Calculated properties

Calculations on ZrN [P63/mmc] with optB88-vdW yield a DOS near EF (about ±0.4 eV) of 0.279 states/eV per atom. With DFT-PBE, we obtain for platinum [P6₃/mmc] a density of 20.68 g/cm³, an avg. NN distance rNN of 2.781 Å, a cell parameter a of 2.781 Å, a length of lattice vector c of 9.359 Å and an average distance from Pt to its 12 nearest neighbors of 2.809 Å. As measured, Pt (native platinum, Fm-3m) has a density of 21.45 g/cm³.